Calculated properties

PuLi2NaCl8 [No. 2] by r2SCAN+rVV10 -> sizes of spin moments (with spin-orbit coupling, Pu) 2.98 μB, net spin moment (with spin-orbit coupling) 2.86 μB per formula unit
Ni5Ge [No. 65] by r2SCAN -> nearest neighbours (Ni–Ni) 2.46 Å, nearest neighbours (Ni–Ge) 2.48 Å
AlRuCoSi [No. 47] by r2SCAN -> reflectance (450 nm) 48 %, reflectance (550 nm) 49 %, reflectance (633 nm) 46 %, reflectance (650 nm) 46 %
PdTaTe2 [No. 14] by r2SCAN+rVV10 -> plasma frequency 1.78 eV, rms Fermi velocity 2.97 ×10⁵ m/s, resistivity times mean free path 49.9 ×10⁻¹⁶ Ω m², lowest plasma frequency 1.05 eV, highest plasma frequency 2.59 eV, resistivity times mean free path along best axis 26.3 ×10⁻¹⁶ Ω m²
SnYOSe2 [No. 129], Mössbauer hyperfine parameters of 119Sn by r2SCAN+rVV10 -> isomer shift against CaSnO3 or SnO2 (Sn) 2.49 mm/s, quadrupole splitting (Sn) 1.09 mm/s, field gradient Vzz (Sn) -13.2 ×10²¹ V/m², field gradient's asymmetry (Sn) 0.00
Rb3InV2O8 [P-3m1] by r2SCAN -> quadrupole coupling size (V) 2.40 MHz, highest NQR line (V) 0.515 MHz
Ca2Pd2Sb [C2/c], 121Sb Mössbauer spectrum by r2SCAN -> isomer shift against InSb (Sb) 1.62 mm/s, quadrupole coupling (Sb) -4.66 mm/s, field gradient Vzz (Sb) 10.6 ×10²¹ V/m², field gradient's asymmetry (Sb) 0.25
PdRu2V [No. 123] by r2SCAN -> mean Bader basin volume (V) 9.3 Å³, mean Bader basin volume (Ru) 15.1 Å³, mean Bader basin volume (Pd) 15.0 Å³
VTi2Sr3O8 [No. 164] by r2SCAN+U -> field gradient Vzz (Ti) -6.11 ×10²¹ V/m², field gradient's asymmetry (Ti) 0.00, quadrupole coupling size (Ti) 36.5 MHz, highest NQR line (Ti) 7.82 MHz, field gradient Vzz (V) -1.32 ×10²¹ V/m², field gradient's asymmetry (V) 0.00
PtPd5Mn2 [No. 55] by r2SCAN -> states at the Fermi level 0.83 per eV per atom
SnIn2Zn [No. 123] by HSE06 -> computed band gap 0.0 eV
Ca3BiSb [Pmmn] by r2SCAN+rVV10 -> mean electron mass 0.73 m_e
Sn2GaK5 [No. 11] by r2SCAN -> electron density of states mass 0.26 m_e, effective density of conduction states at 300 K 3.3e+18 per cm³, distance to the next conduction band 0.28 eV, hole mass 2.1 m_e, hole density of states mass 3.6 m_e, effective density of valence states at 300 K 1.7e+20 per cm³
BiCu2Te2 [P63/mmc] by r2SCAN+rVV10 -> mean Bader basin volume (Bi) 24.0 Å³, mean Bader basin volume (Cu) 14.5 Å³, mean Bader basin volume (Te) 33.1 Å³
Cs2Ru2OF10 [P2/c] by r2SCAN -> energy above hull 0.0 meV/atom, cohesive energy 4.04 eV/atom, density 4.31 g/cm³
ZrRb2S3 [No. 63] by r2SCAN + spin-orbit coupling -> valence spin splitting 0.00 meV, valence spin splitting coefficient α 0.00 eV Å, conduction spin splitting 0.00 meV, conduction spin splitting coefficient α 0.00 eV Å
Ta3GeC2 [No. 194] by r2SCAN -> plasma frequency 4.76 eV, rms Fermi velocity 5.59 ×10⁵ m/s, resistivity times mean free path 13.2 ×10⁻¹⁶ Ω m², lowest plasma frequency 4.60 eV, highest plasma frequency 4.84 eV, resistivity times mean free path along best axis 12.4 ×10⁻¹⁶ Ω m²
IrMgCa [No. 62] by r2SCAN -> mean Bader basin volume (Ca) 13.8 Å³, mean Bader basin volume (Mg) 6.9 Å³, mean Bader basin volume (Ir) 41.4 Å³
CoSrNa2O4 [No. 82] by r2SCAN+U -> electron mass (in the ab plane) 30 m_e, electron mass (along c) 26 m_e
Al3MgCa2 [No. 166] by r2SCAN -> width of hyperbolic range 0.00 eV, mean interband ε2 from 800 to 2500 nm 29
Pd6CuAg [P4/mmm] by r2SCAN -> field gradient Vzz (Cu) -0.23 ×10²¹ V/m², field gradient's asymmetry (Cu) 0.00, quadrupole coupling size (Cu) 1.20 MHz, highest NQR line (Cu) 0.601 MHz, field gradient Vzz (Ag) 0.36 ×10²¹ V/m², field gradient's asymmetry (Ag) 0.00
VTi2Cl6 [No. 12] by r2SCAN+U+rVV10 -> Neel temperature 48 K, mean field temperature 126 K, Curie Weiss temperature -178 K, magnon bandwidth 38 meV, fastest magnon speed 16 km/s, slowest magnon speed 2.2 km/s
CuBiRbCl6 [No. 5] by r2SCAN+U+rVV10 -> energy of formation -1.2 eV/atom
SrTiPd6 [P4/mmm] by r2SCAN -> computed band gap 0.0 eV
Ta4PuO12 [No. 139] by r2SCAN -> sizes of spin moments (with spin-orbit coupling, Pu) 3.54 μB
Sn2GaMg [No. 123] by r2SCAN -> plasma frequency 9.34 eV, rms Fermi velocity 14.0 ×10⁵ m/s, resistivity times mean free path 8.22 ×10⁻¹⁶ Ω m², lowest plasma frequency 8.47 eV, highest plasma frequency 9.75 eV, resistivity times mean free path along best axis 7.69 ×10⁻¹⁶ Ω m²
PdSeS [No. 19] by r2SCAN+rVV10 shifted to the HSE06 gap -> computed onset above band gap 0.84 eV, onset of direct absorption at 10 per μm 1.93 eV, direct absorption at 589 nm 15 per μm, efficiency of an ideal solar cell 0.5 μm thick by direct absorption 11.2 %
Ga3InRh4Ca2 [No. 115] by r2SCAN -> width of hyperbolic range 0.00 eV, mean interband ε2 from 800 to 2500 nm 46
Hg3Bi2S2Cl8 [No. 12] by r2SCAN+rVV10 -> mean Bader charge (Bi) 1.77 e, mean Bader charge (Hg) 0.71 e, mean Bader charge (S) -0.35 e, mean Bader charge (Cl) -0.62 e
AuYOSe [No. 4] by r2SCAN + spin-orbit coupling -> valence spin splitting 11 meV, valence spin splitting coefficient α 0.33 eV Å, conduction spin splitting 40 meV, conduction spin splitting coefficient α 0.49 eV Å
Mg5Sc4 [No. 139] by r2SCAN -> nearest neighbours (Mg–Mg) 3.13 Å, nearest neighbours (Sc–Mg) 3.16 Å
KAlWO5 [C2/c] by r2SCAN -> nearest neighbours (Al–O) 1.78 Å, nearest neighbours (W–O) 1.91 Å, nearest neighbours (K–O) 2.51 Å